DFT results

| crystal | space group | system | functional | EA [eV] |
|---|---|---|---|---|
| monoclinic ordered Hf0.5Ti0.5O2 | C2/m | (100) surface, film thickness 5.0 Å | PBEsol | 3.60 |